First-principles data

Within PBEsol, NaCl-type YbS (remark: the same as its TO mode, since it is a metal in this method) is found to have a Γ-point LO phonon wavenumber of 241 cm^-1. Experiment gives YbS (Fm-3m) a zone-centre LO phonon of 272 cm⁻¹ (300 K). monazite-type LaVO4 was studied in PBE (remark: the highest of several in any direction), where its Γ-point LO phonon wavenumber equals 905 cm^-1.